Simulation summary

With r²SCAN+rVV10, we obtain for K₃NbWO₇ (space group P2₁/m) a formation enthalpy of -2.52 eV/atom.
Calculations on BaNiCuP₂ (space group I4̄m2) (wavelength: 633, thickness: 10) with PBEsol yield a smallest principal plasma frequency ħω_p of 3.32 eV, an Ep,mid/Ep,max of the three principal plasma energies of 1, a reflectance at 633 nm of 36 %, a −Re(ε)/Im(ε) at a wavelength of 633 nm of 0.00, a CIELAB L* of 64 and a red–green coordinate a* of 3.
With PBEsol, we obtain for Sr₂Mg₂Au (space group Immm) (wavelength: 350, thickness: 10) a smallest principal plasma frequency ħω_p of 2.72 eV, an Ep,mid/Ep,max of the three principal plasma energies of 0.86, a reflectance at 350 nm of 44 %, a −Re(ε)/Im(ε) at a wavelength of 350 nm of 0.60, a CIELAB L* of 87 and a red–green coordinate a* of -2.
Calculations on MgZrPt₂ (space group Fm3̄m) with r2SCAN yield a V/N of 17.3 Å^3/atom.